{"formula": "ordered BaAl0.5In1.5Se2Te2", "sg": "Pm", "xc": "r²SCAN+D3(BJ)-ATM", "electron band mass [m0]": 0.40}
{"formula": "AlInWO6", "sg": "P312", "xc": "LDA", "electron band mass [m0]": 0.95}
{"formula": "Rb2GeF4Br2", "sg": "I4/mmm", "xc": "PBEsol", "electron band mass [m0]": 0.62}
{"formula": "Ba3SrTaNbSe9", "sg": "P3m1", "xc": "SCAN", "electron band mass [m0]": 0.30}